| compound | case | method | E − E(P63/m) [meV/atom] |
|---|---|---|---|
| β-silicon nitride | starting from the P63 structure | vdW-DF2 | -0.01 |